Calculated properties

Within r2SCAN ΔSCF, the silicon-yttrium pair (Si_Ge–Y_Ge) in hexagonal GeO2 (charge -1, atom: Y with 4 O at 2.10 to 2.12 Å, part of the defect) (remark: such values missed their lab check, which had only other elements) is found to have an Y 3d binding energy minus that of yttrium substituting for germanium in charge state -1 of 0.01 eV, an initial-state component of the Y 3d XPS chemical shift, referenced to yttrium substituting for germanium in the -1 charge state of -0.03 eV and a final-state component of the Y 3d CLS (vs. Y_Ge with q = -1) of 0.04 eV.

The aluminum-oxygen pair (Al_Y–O_i) in cubic Y2O3 (charge -2, on the Y site with 6 O at 2.25 to 2.33 Å, atom: Y with 7 O at 2.22 to 2.52 Å, 2.2 Å from the defect) was studied in HSE06 ΔSCF on r2SCAN geometries (remark: such values missed their lab check, which had only other elements), where its Y 3d XPS chemical shift vs. the equivalent site in the defect-free crystal equals -0.50 eV and its Y 3d BE shift referenced to the mean over Y sites in the pristine host equals -0.53 eV.

The magnesium-yttrium pair (Mg_Al–Y_Al) in α-Al2O3 (R-3c) (charge -1, atom: Y with 6 O at 2.04 to 2.31 Å, part of the defect) was studied in HSE06 ΔSCF on r2SCAN geometries (remark: such values missed their lab check, which had only other elements), where its Y 3d binding energy minus that of yttrium substituting for aluminum in charge state 0 equals -0.53 eV.

The yttrium-hydrogen pair (Y_Sn–H_i) in α-SnO (charge 0, atom: Y with 1 H at 2.06 Å and 4 O at 2.22 to 2.23 Å, part of the defect) was studied in HSE06 ΔSCF on r2SCAN geometries (remark: such values missed their lab check, which had only other elements), where its Y 3d binding energy minus that of yttrium substituting for tin in charge state +1 equals -0.87 eV.

The fluorine-yttrium pair (F_O–Y_Zr) in HfZrO4 (Pc) (polar orthorhombic phase, Hf and Zr in alternate (001) planes, charge 0, on the O site with 2 Zr at 2.04 to 2.16 Å and 1 Hf at 2.13 Å, atom: Y with 6 O at 2.19 to 2.34 Å and 1 F at 2.20 Å, part of the defect) was studied in HSE06 ΔSCF on r2SCAN geometries (remark: such values missed their lab check, which had only other elements), where its Y 3d binding energy minus that of yttrium substituting for hafnium in charge state -1 equals 0.50 eV.